Calculated properties

When Ba1 Ga2 Li2 N2 O2 (P4<sub>2</sub>/m, tetragonal) is calculated with r2SCAN, the shear modulus is 67 GPa and the Young modulus is 167 GPa.
When Cd1 In1 (Cmcm, orthorhombic) is calculated with r2SCAN, the shear modulus is 13 GPa and the Young modulus is 35 GPa.
We ran r2SCAN on K2Cu3(SeO3)4 (P-1) and found that its shear modulus is 10 GPa and its Young modulus is 27 GPa.
We ran r2SCAN on Ir2 Ni2 Rh1 (C2/m, monoclinic) and found that its shear modulus is 136 GPa and its Young modulus is 352 GPa.